amorphous In-Ga-Zn-O (In:Ga:Zn = 3:2:1), O atom (neighbours In at 2.07 Å (which has 4 O), In at 2.11 Å (5 O), In at 2.26 Å (6 O); 2.43 Å from the defect) at interstitial H (charge 0; as H on metal; nearest metals Ga at 1.9 Å, In at 2.4 Å, In at 2.5 Å, In at 2.6 Å and Ga at 2.9 Å)
functional: LAK on r²SCAN geometries
remark: a learned potential made the glass; this form is never the stable one in HSE06
s-orbital spin population in the atom's PAW sphere: 0.003 electrons
p-projected spin density integrated over the atomic PAW sphere: 0.062 electrons

low-density a-InGaZnO4 model with ρ = 5.24 g·cm⁻³, O atom (neighbours Zn at 1.99 Å (which has 4 O), In at 2.14 Å (4 O), In at 2.16 Å (4 O), In at 2.38 Å (6 O); 2.74 Å from the defect) at an O vacancy (charge +1; the missing O was bonded to 2 In and 2 Zn; nearest metals In at 2.2 Å, Zn at 2.4 Å, In at 2.5 Å, Zn at 2.6 Å and Ga at 3.7 Å)
functional: LAK on r²SCAN geometries
remark: a learned potential made the glass; this form is never the stable one in HSE06
s-orbital spin population in the atom's PAW sphere: 0.007 electrons
p-projected spin density integrated over the atomic PAW sphere: 0.046 electrons

amorphous InGaO_x (In/Ga = 1/5), Ga atom (neighbours O at 1.80, 1.85 and 1.87 Å; nearest metal Ga at 2.90 Å; 1.66 Å from the defect) at an O vacancy (charge +1; the missing O was bonded to 3 Ga; nearest metals Ga at 1.7 Å, Ga at 1.9 Å, Ga at 2.2 Å, Ga at 3.4 Å and Ga at 3.5 Å)
functional: r2SCAN
remark: a learned potential made the glass; this form is never the stable one in HSE06
s-orbital spin population in the atom's PAW sphere: 0.050 electrons
p-projected spin density integrated over the atomic PAW sphere: 0.070 electrons
d-projected spin population within the atomic PAW sphere: 0.015 electrons

amorphous GaZnO_x (Ga/Zn = 5/1), O atom (neighbours Ga at 1.81 Å (which has 4 O), Zn at 1.90 Å (4 O), Zn at 1.97 Å (5 O); 2.46 Å from the defect) at an O vacancy holding two H (charge +1; as unbonded H and H on metal; the missing O was bonded to 3 Ga; nearest metals Ga at 1.7 Å, Ga at 2.1 Å, Ga at 2.5 Å, Ga at 3.0 Å and Ga at 3.4 Å)
functional: r2SCAN
remark: a learned potential made the glass; this form is never the stable one in HSE06
s-orbital spin population in the atom's PAW sphere: 0.003 electrons
p-projected spin density integrated over the atomic PAW sphere: 0.053 electrons

amorphous In-Ga-Zn-O (In:Ga:Zn = 1:1:4), Zn atom (neighbours O at 1.90, 1.93, 1.96 and 2.07 Å; nearest metal Zn at 3.05 Å; 3.33 Å from the defect) at interstitial H (charge 0; as H on metal; nearest metals Zn at 1.8 Å, Zn at 1.8 Å, Ga at 3.1 Å, In at 3.1 Å and Zn at 3.2 Å)
functional: r2SCAN
remark: a learned potential made the glass; the structure isn't a minimum in HSE06; this form is never the stable one in HSE06
s-orbital spin population in the atom's PAW sphere: -0.001 electrons
p-projected spin density integrated over the atomic PAW sphere: -0.001 electrons
d-projected spin population within the atomic PAW sphere: 0.003 electrons

amorphous In-Ga-Zn-O (In:Ga:Zn = 1:3:2), Ga atom (neighbours O at 1.82, 1.92 and 1.96 Å; nearest metal Zn at 3.07 Å; 1.81 Å from the defect) with the most spin in its sphere at an O vacancy holding one H (charge 0; as H on metal; the missing O was bonded to 1 In, 1 Ga and 1 Zn; nearest metals Zn at 1.8 Å, Ga at 1.8 Å, In at 2.5 Å, Ga at 3.1 Å and Zn at 3.2 Å)
functional: HSE06 on r²SCAN geometries
remark: a learned potential made the glass; this form is never the stable one in HSE06
s-orbital spin population in the atom's PAW sphere: 0.148 electrons
p-projected spin density integrated over the atomic PAW sphere: 0.114 electrons
d-projected spin population within the atomic PAW sphere: 0.008 electrons

amorphous In-Ga-Zn-O (In:Ga:Zn = 1:1:2), In atom (neighbours O at 2.04, 2.11, 2.13, 2.16 and 2.21 Å; nearest metal Ga at 2.99 Å; 4.44 Å from the defect) at an O vacancy (charge +1; the missing O was bonded to 2 Ga and 1 Zn; nearest metals Ga at 1.6 Å, Ga at 2.0 Å, Zn at 2.3 Å, Zn at 3.5 Å and Ga at 3.6 Å)
functional: r2SCAN
remark: a learned potential made the glass; this form is never the stable one in HSE06
s-orbital spin population in the atom's PAW sphere: 0.002 electrons
p-projected spin density integrated over the atomic PAW sphere: 0.001 electrons
d-projected spin population within the atomic PAW sphere: 0.000 electrons

amorphous In-Ga-Zn-O (In:Ga:Zn = 2:3:1), In atom (neighbours O at 2.14, 2.14, 2.14, 2.22, 2.24 and 2.32 Å; nearest metal Zn at 3.17 Å; 4.65 Å from the defect) at an O vacancy (charge +1; the missing O was bonded to 1 In, 1 Ga and 1 Zn; nearest metals Ga at 1.7 Å, Zn at 2.0 Å, In at 2.1 Å, In at 3.2 Å and Zn at 3.5 Å)
functional: HSE06 on r²SCAN geometries
remark: a learned potential made the glass; this form is never the stable one in HSE06
s-orbital spin population in the atom's PAW sphere: 0.002 electrons
p-projected spin density integrated over the atomic PAW sphere: 0.001 electrons
d-projected spin population within the atomic PAW sphere: 0.000 electrons

amorphous GaZnO_x (Ga/Zn = 1/1), Zn atom (neighbours O at 1.93, 1.94, 1.95 and 2.05 Å; nearest metal Zn at 2.86 Å; 5.04 Å from the defect) at an O vacancy (charge +1; the missing O was bonded to 2 Ga and 1 Zn; nearest metals Ga at 1.8 Å, Zn at 2.1 Å, Ga at 2.6 Å, Zn at 3.2 Å and Ga at 3.5 Å)
functional: LAK on r²SCAN geometries
remark: a learned potential made the glass; this form is never the stable one in HSE06
s-orbital spin population in the atom's PAW sphere: 0.003 electrons
p-projected spin density integrated over the atomic PAW sphere: 0.004 electrons
d-projected spin population within the atomic PAW sphere: 0.004 electrons

amorphous In-Ga-Zn oxide (In:Ga:Zn = 5:1:6), In atom (neighbours O at 2.13, 2.14, 2.23, 2.23, 2.25 and 2.43 Å; nearest metal Zn at 3.29 Å; 3.11 Å from the defect) at interstitial H (charge 0; as H on metal; nearest metals Ga at 1.8 Å, Zn at 2.6 Å, Zn at 2.7 Å, Ga at 2.7 Å and In at 3.1 Å)
functional: LAK on r²SCAN geometries
remark: a learned potential made the glass; this form is never the stable one in HSE06
s-orbital spin population in the atom's PAW sphere: -0.002 electrons
p-projected spin density integrated over the atomic PAW sphere: -0.003 electrons
d-projected spin population within the atomic PAW sphere: 0.000 electrons

amorphous InZnO_x (In/Zn = 1/3), In atom (neighbours O at 2.09, 2.10, 2.16, 2.17 and 2.18 Å; H at 2.03 Å; nearest metal Zn at 2.99 Å; 2.03 Å from the defect) at an O vacancy holding two H (charge +1; as two H on metals; the missing O was bonded to 2 In and 2 Zn; nearest metals Zn at 1.8 Å, Zn at 2.4 Å, In at 2.5 Å, In at 2.6 Å and Zn at 2.7 Å)
functional: r2SCAN
remark: a learned potential made the glass; the structure isn't a minimum in HSE06; this form is never the stable one in HSE06
s-orbital spin population in the atom's PAW sphere: -0.003 electrons
p-projected spin density integrated over the atomic PAW sphere: 0.008 electrons
d-projected spin population within the atomic PAW sphere: 0.017 electrons

amorphous In-Ga-Zn oxide (In:Ga:Zn = 4:1:1), In atom (neighbours O at 2.09, 2.10, 2.16, 2.17 and 2.18 Å; nearest metal Zn at 2.94 Å; 3.63 Å from the defect) at interstitial H (charge 0; as H on metal; nearest metals Zn at 1.7 Å, In at 2.5 Å, In at 2.7 Å, Zn at 2.9 Å and In at 3.1 Å)
functional: r2SCAN
remark: a learned potential made the glass; the structure isn't a minimum in HSE06; this form is never the stable one in HSE06
s-orbital spin population in the atom's PAW sphere: -0.001 electrons
p-projected spin density integrated over the atomic PAW sphere: -0.001 electrons
d-projected spin population within the atomic PAW sphere: 0.000 electrons

amorphous Ga2O3, Ga atom (neighbours O at 1.83, 1.83 and 1.87 Å; nearest metal Ga at 2.82 Å; 2.0 Å from the defect) with the most spin in its sphere at an O vacancy holding one H (charge 0; as H on metal; the missing O was bonded to 3 Ga; nearest metals Ga at 1.7 Å, Ga at 2.0 Å, Ga at 2.2 Å, Ga at 3.0 Å and Ga at 3.4 Å)
functional: LAK on r²SCAN geometries
remark: a learned potential made the glass; this form is never the stable one in HSE06
s-orbital spin population in the atom's PAW sphere: 0.076 electrons
p-projected spin density integrated over the atomic PAW sphere: 0.079 electrons
d-projected spin population within the atomic PAW sphere: 0.015 electrons

amorphous In-Ga-Zn oxide (In:Ga:Zn = 3:1:2), O atom (neighbours Ga at 1.80 Å (which has 3 O), Zn at 1.98 Å (4 O), In at 2.13 Å (6 O); 2.23 Å from the defect) at an O vacancy (charge +1; the missing O was bonded to 2 In and 1 Ga; nearest metals Ga at 1.7 Å, In at 2.2 Å, In at 2.4 Å, Ga at 3.2 Å and Zn at 3.4 Å)
functional: HSE06 on r²SCAN geometries
remark: a learned potential made the glass; it may ionize in a larger cell; this form is never the stable one in HSE06
s-orbital spin population in the atom's PAW sphere: 0.005 electrons
p-projected spin density integrated over the atomic PAW sphere: 0.052 electrons

amorphous InGaO_x (In/Ga = 3/1), O atom (neighbours In at 2.09 Å (which has 4 O), In at 2.10 Å (5 O), In at 2.27 Å (6 O), In at 2.52 Å (6 O); 2.82 Å from the defect) at an O vacancy (charge +1; the missing O was bonded to 4 In; nearest metals In at 2.0 Å, In at 2.3 Å, In at 2.6 Å, In at 3.4 Å and In at 3.9 Å)
functional: r2SCAN
remark: a learned potential made the glass; it may ionize in a larger cell; this form is never the stable one in HSE06
s-orbital spin population in the atom's PAW sphere: 0.006 electrons
p-projected spin density integrated over the atomic PAW sphere: 0.041 electrons

amorphous In-Ga-Zn-O (In:Ga:Zn = 5:1:3), O atom (neighbours Ga at 1.92 Å (which has 4 O), Zn at 2.16 Å (5 O), In at 2.24 Å (6 O), In at 2.28 Å (6 O); 2.48 Å from the defect) at interstitial H (charge 0; as H on metal; nearest metals Zn at 1.7 Å, In at 2.7 Å, In at 2.9 Å, Zn at 2.9 Å and In at 3.5 Å)
functional: LAK on r²SCAN geometries
remark: a learned potential made the glass; the structure isn't a minimum in HSE06; this form is never the stable one in HSE06
s-orbital spin population in the atom's PAW sphere: 0.005 electrons
p-projected spin density integrated over the atomic PAW sphere: 0.077 electrons